DFT results

[r2SCAN+rVV10] cesium hexachloroniobate(V) (space group C2/c): ⟨q_Bader⟩(Cs) = 0.89 e, ⟨q_Bader⟩(Nb) = 2.47 e, ⟨q_Bader⟩(Cl) = -0.56 e
[r2SCAN+rVV10] Sn2AcNaBr8 (space group P2/m): electric field gradient Vzz at Sn = -2.81 ×10²¹ V/m², EFG asymmetry parameter η at the Sn site = 0.40
[r2SCAN+rVV10] UInTl2Te4 (space group P2/m): partial DOS of Te 5s states at EF per eV and Te atom = 0.006, partial DOS of Te 5p states at EF per eV and Te atom = 0.12
[r2SCAN+rVV10] Sr12P5N2 (space group C2/m): average Bader volume of Sr = 24.6 Å3, average Bader volume of P = 48.8 Å3, average Bader volume of N = 23.1 Å3
[r2SCAN] Zn2MgBa (space group Pnma): reflection dip wavelength λ_dip = 410 nm, minimum reflectance of the dip = 56 %
[r2SCAN] Cr4MoZr (space group F-43m): volume = 14.1 Å³/atom
[r2SCAN shifted to the HSE06 gap] PuCe4S10 (space group I4/m): real part of the refractive index at 589 nm with the electric field perpendicular to c = 4.98, refractive index nc at 589 nm = 4.89
[r2SCAN] Na2TeO4 (space group Pbcn): elastic stiffness C44 = 46.1 GPa, elastic stiffness C55 = 18.6 GPa, elastic stiffness C66 = 32.3 GPa